DFT results

When a (100) slab of CsSnBi (Imm2) is calculated with r2SCAN, the E_vac − E_VBM is 3.47 eV.